Computed values

Within r2SCAN, lanthanum chloride molybdate in Pc is found to have a formation energy of -2.8 eV per atom.
Hf3Li2Te7 in R3 was studied in r2SCAN, where its formation energy equals -1.0 eV per atom.
InNiPt2Te2 in P63/mmc was studied in r2SCAN, where its formation energy equals -0.3 eV per atom.
Zn16Hf15WO48 in R3 was studied in HSE06, where its formation energy equals -2.6 eV per atom.
CoLuSi in Pnma was studied in r2SCAN, where its formation energy equals -0.7 eV per atom.
Within r2SCAN, AcInLi2Se4 in Ama2 is found to have a formation energy of -1.5 eV per atom.
MnO16SnTi6 in Cmm2 was studied in r²SCAN+U, where its formation energy equals -2.9 eV per atom.
Within r²SCAN+rVV10, Cu2GeTe4Tl in I-42m is found to have a formation energy of -0.1 eV per atom.